| formula | system | method | remark | (+1/−1) charge transition level above the VBM [eV] | (+1/−1) charge transition level below the CBM [eV] |
|---|---|---|---|---|---|
| non-crystalline In₀.₁₄₂₉Ga₀.₁₄₂₉Zn₀.₁₄₂₉O₀.₅₇₁₄ | Ge replacing Ga (Ge_{Ga}), averaged over sites | hybrid DFT (HSE06) | this method failed its lab check; a learned potential made the glass; only 2 of 6 sites gave a value | 3.35 | -0.58 |